HSE06 gives a gold-on-bismuth substitution in rhombohedral bismuth ferrite in R3c (site fraction 1/8) (remark: doubtful: it includes the strain energy of another functional's geometry) a substitution energy of 4.46 eV.
WC predicts that As substituting for N in Ti3InN in Cmmm (1 in 6) (remark: doubtful: it includes the strain energy of another functional's geometry) has a substitution energy of 4.75 eV.
MS0 predicts that S substituting for O (next to 4 Eu) in Eu2Sn2O7 in Fd-3m (1 in 28) (remark: doubtful: it includes the strain energy of another functional's geometry) has a substitution energy of 5.21 eV.
PET-OMat-S (machine-learned potential) predicts that Ta substituting for Nb in MgNb2Ir2 in P4/mbm (1 in 12) has a substitution energy of -0.15 eV.
LDA gives a lead-on-arsenic substitution in a sheet of SnAsTe₃ (site fraction 1/7) (remark: doubtful: it includes the strain energy of another functional's geometry) a substitution energy of 0.04 eV.
rVV10 gives In substituting for Mo (next to 6 Se) in NbMo3Se4Te4 in P3m1 (1 in 9) a substitution energy of 2.58 eV.
LDA gives Br substituting for Te (site 1 of 2) in Y8Bi3SbTe4 in R-3m (1 in 8) (remark: doubtful: it includes the strain energy of another functional's geometry) a substitution energy of 0.40 eV.
r2SCAN predicts that a chromium-on-lead substitution (6-fold site) in minium (red lead) (site fraction 1/12) (remark: doubtful) has a substitution energy of -2.89 eV.
PET-OMAD-S (machine-learned potential) predicts that an indium-on-germanium substitution (next to 1 Al and 3 Ge) in trigonal AlGeP in P3m1 (site fraction 1/8) has a substitution energy of 1.21 eV.
rMS-RPBEl gives a gold-on-palladium substitution in trigonal ScPdP in P31m (site fraction 1/9) (remark: doubtful: it includes the strain energy of another functional's geometry) a substitution energy of 1.11 eV.
PBEsol predicts that a silver-on-gold substitution (4-fold site) in orthorhombic La₂IrAu₃Al₄ in C222 (site fraction 1/9) has a substitution energy of 0.79 eV.
PET-OMAD-S (machine-learned potential) predicts that Hf substituting for Pt in PtN2 in Pa-3 (1 in 8) has a substitution energy of -2.61 eV.
HSE06 predicts that Bi substituting for Te in KNaCu2Te2 in P-3m1 (1 in 8) (remark: doubtful: it includes the strain energy of another functional's geometry) has a substitution energy of 2.13 eV.
PBEsol+D3(BJ) gives Si substituting for As (site 1 of 2) in InGa5P3As3 in Pmm2 (1 in 6) (remark: doubtful: it includes the strain energy of another functional's geometry) a substitution energy of 1.41 eV.
HSE06+D3(BJ) gives a tin-on-sulfur substitution in 1T-vanadium disulfide in P-3m1 (site fraction 1/18) (remark: doubtful: it includes the strain energy of another functional's geometry) a substitution energy of 0.26 eV.
HSE06 predicts that an indium-on-aluminum substitution (site 1 of 3) in tetragonal Y₂IrPt₃Al₄ in P-4m2 (site fraction 1/16) has a substitution energy of 1.04 eV.